Computed values

[r2SCAN] Sn2InMg5 (space group Immm, #71) (remark: elastically unstable): 11 component of the elastic stiffness tensor in Voigt notation = 46.6 GPa, 12 component of the elastic stiffness tensor in Voigt notation = 32.4 GPa, 13 component of the elastic stiffness tensor in Voigt notation = 37.3 GPa, 22 component of the elastic stiffness tensor in Voigt notation = 81.0 GPa, 23 component of the elastic stiffness tensor in Voigt notation = 34.3 GPa, 33 component of the elastic stiffness tensor in Voigt notation = 62.9 GPa